DFT results

formula & symmetry & theory & effective mass of electrons [m_0] \\
\hline
ordered Na0.5Li1.5O & Pn-3m, #224 & PBE & 0.54 \\